HSE06 on r2SCAN+rVV10 geometries predicts that wurtzite AlN alloyed with Sc at 25% of the cation sites ((0001) film, +3% biaxial strain, one Al36Sc12N48 SQS, lowest-barrier unconstrained switching path found, 48 f.u.) has a calculated bandgap energy (at the transition state) of 3.74 eV.